Simulation summary

initially bare Cu(111), after adding 9.1 Cl per nm², one impact of a neutral 25 eV Ar atom, incident along the normal, on a line that passes 0.30 Å from Cu 0.5 Å below the top and 1.30 Å from Cu 2.5 Å below the top, slab at 0 K, depths below the host's highest atom, negative above it
functional: r²SCAN molecular dynamics
remark: one trajectory, not a mean
nearest-neighbor distance d_NN of the projectile at 40.9 fs: 2.22 Å
nearest-neighbor distance d_NN of the projectile at 58.3 fs: 2.64 Å
nearest-neighbor distance d_NN of the projectile at 76 fs: 2.78 Å
nearest-neighbor distance d_NN of the projectile at 92.5 fs: 3.14 Å
nearest-neighbor distance d_NN of the projectile at 108.9 fs: 3.54 Å
nearest-neighbor distance d_NN of the projectile at 125.1 fs: 3.91 Å

bare (111) face of Pt, one impact of a neutral 4 eV Xe atom, approach at 45° from perpendicular, extrapolated incoming path passing two first-layer Pt atoms at 0.70 and 1.57 Å, target temperature 0 K, depth increasing inward from the highest host atom
functional: r²SCAN molecular dynamics
remark: one trajectory, not a mean
nearest-neighbor distance d_NN of the projectile at 167.1 fs: 2.34 Å
nearest-neighbor distance d_NN of the projectile at 179.1 fs: 2.39 Å
nearest-neighbor distance d_NN of the projectile at 215.1 fs: 2.84 Å
nearest-neighbor distance d_NN of the projectile at 251.1 fs: 3.33 Å
nearest-neighbor distance d_NN of the projectile at 323.1 fs: 4.20 Å
nearest-neighbor distance d_NN of the projectile at 359.1 fs: 4.50 Å